amorphous 5:1:3 indium-gallium-zinc oxide, In atom (with a share of the trapped electrons; neighbours O at 2.15, 2.16, 2.35 and 2.35 Å; nearest metal Zn at 2.96 Å; 1.63 Å from the defect) at an O vacancy with one H 3.8 Å away (charge -1; as H on metal; the missing O was bonded to 1 Ga and 2 Zn; the metals nearest to the vacant site are In at 1.6 Å, In at 1.8 Å, Zn at 1.9 Å, Zn at 3.5 Å and In at 3.6 Å) by r2SCAN ΔSCF (remark: not checked against measurements; a learned potential made the glass; it may ionize in a larger cell; metals trap two of the electrons, and in HSE06 such forms are almost never as stable as charge +1; without the cell's charged background, about 0.2 eV higher per unit of positive charge) -> core-electron binding energy shift ΔCEBE of In 3d from the In mean in the defect-free film -0.41 eV
a-InZnO (In:Zn = 5:1), In atom (with a share of the trapped electrons; neighbours O at 2.10, 2.13, 2.17 and 2.22 Å; nearest metal Zn at 2.98 Å; 1.97 Å from the defect) at an O vacancy (charge 0; the missing O was bonded to 3 In and 1 Zn; nearest metals In at 2.0 Å, In at 2.2 Å, In at 2.5 Å, Zn at 3.3 Å and In at 3.5 Å) by LAK ΔSCF on r2SCAN geometries (remark: not checked against measurements; a learned potential made the glass; it may ionize in a larger cell) -> core-electron binding energy shift ΔCEBE of In 3d from the In mean in the defect-free film -0.75 eV